DFT results

When neutral aqueous hydrolysis of Si(OH)F2–OSiH3 (a cluster mimicking SiO2) at the Si–O bond (6 further explicit waters, in pure water, associative path) is calculated with PBE0-D3(BJ)/SMD//B3LYP-D4 (remark: this method missed its lab check), the effective activation Gibbs energy at 25 °C (maximum rise above the lowest preceding minimum, reactants included) is 31.6 kJ mol⁻¹ and the log10 of the pseudo-first-order Eyring rate constant per bond in s⁻¹ at 25 °C in pure water is 7.3.
We ran optB86b-vdW on a parallel MgCl2-on-PtS2 heterobilayer sliding from the AbC AbC to the AbC BcA configuration (sites lettered from the bottom, anions in capitals, strained to a common lattice) (remark: not checked against measurements) and found that its a is 3.570 Å, its electrostatic potential step change (top − bottom, in vacuum) is -78.0 mV, its reversible 2D polarisation P⊥ (half the absolute change in perpendicular dipole moment per unit area) is 0.345 pC/m and its ideal interlayer shear strength for sliding from AbC AbC stacking is 300 MPa.
We ran hybrid DFT (HSE06) on an Ir-for-Cd substitution in hexagonal cadmium sulfide and found that its shortest Ir–S bond length, q = +2 is 2.25 Å and its iridium displacement from the lattice site in the +2 charge state is 0.09 Å.
When germanium as a solute on the (100) face of copper (Cu) (No. 225) (unreconstructed, with the step along [011], on the vicinal (9 -1 1) surface with terraces 11.4 Å wide, one Ge per 7.6 Å of step, with Ge as an adatom on the terrace) is calculated with DFT-PBEsol (remark: converged only to about 0.04 eV), the WF shift vs. the pristine surface is 0.06 eV.
We ran harmonic transition-state theory on optB88-vdW//rev-vdW-DF2 on the reaction Ru(acac)2(CO)2* → Ru(CH3C(O)CC(CH3)O)(acac)(CO)2* + H* on Al-terminated RuAl(100) precovered with 4.3 C2H5 per nm² (1.61 nm² cell, acac: acetylacetonate) (remark: the same calculation in rev-vdW-DF2 missed its lab check on clean surfaces' barriers; may be too fast, as any rise to the separated fragments isn't counted) and found that its lg(k_fwd/s⁻¹) at 200 °C is 9.6, its lg(k_fwd/s⁻¹) at 300 °C is 10.2 and its lg(k_fwd/s⁻¹) at 400 °C is 10.7.
When a 4-atom Ni cluster on bare Si(100), with buckled dimers (p(2×2)) (lowest form found, unreacted with the surface) is calculated with DFT-PBEsol (remark: the same calculation in r2SCAN+rVV10 missed its lab check; an atom lies within the surface; the lowest form lies wholly beneath the top layer; rests on an intact structure that is metastable against reacting with the surface; the flat form may be barely stable, or a saddle; the flat form isn't level), the formation energy per metal atom (reference: bulk metal) is -0.29 eV and the binding energy per atom relative to free atoms (positive = bound) is 5.75 eV.
We ran DFT (r2SCAN) on a Ga atom (neighbours O at 1.88, 1.88, 1.94, 1.96 and 2.10 Å; nearest metal Zn at 2.73 Å; 2.7 Å from the defect) at interstitial H (charge +1; as a hydroxyl; nearest metals Zn at 2.3 Å, Zn at 2.5 Å, Ga at 2.7 Å, Ga at 3.0 Å and In at 3.0 Å) in non-crystalline InGaZnO4 formed by cooling at 270 kelvin per picosecond (remark: such values missed their lab check; a learned potential made the glass) and found that its NQCC C_Q for Ga-71 is -6.5 MHz and its electric-field-gradient (EFG) asymmetry η is 0.23.
When the reaction O-H* + Nb(OEt)5 → O-Nb(OEt)4* + EtOH (first ligand exchange) on α-cristobalite SiO2(101) surface with 4.9 single silanol groups/nm² (1.63 nm² cell) is calculated with r²SCAN+rVV10, the vacuum-referenced highest occupied level of the unreacted slab is -8.31 eV, the vacuum-referenced LUMO level of the slab prior to the reaction is -1.60 eV, the E_HOMO (slab, vs. vacuum, after reaction, any gas product removed) is -6.66 eV and the vacuum-referenced LUMO level of the slab after the step and desorption of any gaseous product is -2.23 eV.